{"formula": "Bi3 Pt1", "sg": "P21/m", "xc": "r2SCAN+rVV10", "interband ε2 (0.5 eV)": 65, "interband ε2 (0.75 eV)": 52, "interband ε2 (1 eV)": 43, "interband ε2 (1.25 eV)": 39, "interband ε2 (1.5 eV)": 34, "interband ε2 (2 eV)": 23}